DFT results

Ba2AgAs (space group R-3m) by LDA => θD from elastic constants 157.7 K
CsNaHgTe2 (space group I-4m2) by WC => θD from elastic constants 135.2 K
Ta-Ir-Ga compound TaIr2Ga (space group I4/mmm) by PBEsol => θD from elastic constants 304.4 K
Ca-Sr-Ag-Ga compound CaSrAgGa (space group F-43m) by PBEsol => θD from elastic constants 216.1 K